Calculated properties

r2SCAN run on As3 Bi4 Ga7 (R3m), in the Al7As3Bi4 lattice finished: average distance from each atom to its closest neighbor = 2.579 angstrom, average nearest-neighbor distance at the 4-coordinate Ga site = 2.630 angstrom
MACE-MPA-0+D3(BJ) (machine-learned potential) run on Al1 Cd2 Cu1 Te4 (I-42m) finished: formation enthalpy = -0.3 eV atom⁻¹
PBEsol+DMFT run on C6H16CoN10O8 (P-1), (001)-plane biaxial strain: +1.2% finished: largest screened d-shell local moment in the paramagnetic phase = 2.884 Bohr magnetons, largest instantaneous d-shell magnetic moment = 2.904 Bohr magnetons
PBEsol run on Nb3 Pt2 Ta3 (Pmm2) finished: mean atomic volume = 17 Å³ per atom
PBEsol+DMFT run on Au5 Cr3 (Cmmm) (remark: not the ground state) finished: largest screened d-shell local moment in the paramagnetic phase = 4.428 Bohr magnetons, largest instantaneous d-shell magnetic moment = 4.499 Bohr magnetons
PBEsol+D3 run on Au2In2Sb (P-3m1), +2% biaxial strain in the (0001) plane finished: calculated energy gap = 0.0 eV
PET-OMAD-S (machine-learned potential) run on Au3Cu2 (R-3m) finished: incompressibility = 159 GPa
PBEsol run on Ta2 W3 (R-3m), -4.5% uniaxial strain parallel to [0001] finished: mean atomic volume = 16 Å³ per atom
OFR2 run on Fe1 La1 O6 Ti2 (R3) finished: mean atomic volume = 11 Å³ per atom
PBEsol+DMFT run on titanium monotelluride (TiTe) (I41md) finished: calculated energy gap = 0.0 eV
MACE-MPA-0 (machine-learned potential) run on Al2 B1 In3 P6 (P3m1) finished: wavenumber of the lowest-lying optical phonon at the Brillouin zone centre (negative if imaginary) = 37.72 cm^-1
r2SCAN run on CoPt2 (I41/amd), no spin finished: mean atomic volume = 14 Å³ per atom
MACE-MPA-0 (machine-learned potential) run on C5 Nb1 Si2 Ti2 (P3m1) (remark: without LO-TO splitting) finished: highest Γ-point phonon frequency = 634 cm^-1
PBEsol run on aluminum arsenide (AlAs) (I4/mmm) finished: density of electronic states g(E) within roughly 0.4 eV on either side of the Fermi level = 0.348 states/eV per atom
r2SCAN+rVV10 run on Hf1 Nb1 S3 Te1 (P3m1), -0.75% uniaxial strain parallel to [1-100] finished: E_strained − E_unstrained = 0.531 meV/atom, uniaxial stress (+ tensile, − compressive) = -0.930 GPa
r2SCAN+D3(BJ) run on β-oxygen (R-3m), (0001)-plane biaxial strain: +1% finished: maximum spin magnetic moment on a single atom = 0.661 Bohr magnetons, E_strained − E_unstrained = 0.095 meV/atom, mean in-plane normal stress in the tension-positive convention = 0.079 GPa